Compound	System	Theory	Remark	Result
diffusion of the pair of substitutional Cu and a vacancy on Ti sites along the Σ5 (310)[001] symmetric tilt grain boundary in rock-salt TiN	-	DFT-PBEsol	not checked against measurements	activation energy for migration along [001] 3.28 eV; activation energy for migration along [1-30] 3.18 eV; lowest-direction migration energy relative to bulk 0.18 eV; migration barrier in the easiest direction minus the bulk's, plus the segregation energy -1.40 eV
amorphous InGaZnO4 (a-InGaZnO4)	In atom (bonded to 6 O; 3.50 Å from the defect) at interstitial H (charge -1; as H on metal; nearest metals Zn at 1.6 Å, Zn at 1.8 Å, Ga at 2.6 Å, Zn at 2.7 Å and In at 3.2 Å)	DFT (r2SCAN)	not checked against measurements; a learned potential made the glass; usually not the lowest form at this charge; without the cell's charged background, about 0.2 eV higher per unit of positive charge; with the core hole its sign may differ	initial-state indium 1s core-electron binding energy minus its mean value in the film without defects 0.03 eV; initial-state chemical shift of the In 1s XPS binding energy from the same atom's defect-free value 0.03 eV
a proton bound to O at the 180° domain wall on (100) in tetragonal PbTiO3	with a and b clamped to SrTiO3, charge +1, defect at (0.5, 0.5, 0) of the non-polar parent's cell, one defect per 65 Å² of wall	HSE06 on r2SCAN+rVV10 geometries	not checked against measurements; uncorrected for its images' field, which can attract the wall	domain-wall binding energy of the defect (positive = bound) 0.191 eV; absolute domain-to-domain energy difference of the defect 0.002 eV
clean Ru(0001) surface	reaction CF3COOH → O2CCF3* + H*, 1.01 nm² supercell	rev-vdW-DF2//r2SCAN+rVV10	not checked against measurements	reaction energy with the products still adsorbed and the surface annealed, referenced to the separated reactants -1.94 eV